Calculated properties

Q: What does GGA-PBEsol give for SbS2 [C2/c]?
A: The mean distance from the S site to its first shell of neighbours is 2.557 Å.

Q: What does GGA-PBE give for InGa2AlS6 [Cm]?
A: The mean distance from the S site to its first shell of neighbours is 2.436 Å.

Q: What does GGA-PBE give for BiSbS3 [Cc]?
A: The mean distance from the S site to its first shell of neighbours is 2.754 Å.

Task: estimate the r²SCAN result for SnGeSiS6 [Cc].
Answer: mean distance from the S site to its first shell of neighbours 2.179 Å

Q: What does GGA-PBEsol give for ordered Hf0.5Zr0.5S2 [Pc]?
A: The mean distance from the S site to its first shell of neighbours is 2.586 Å.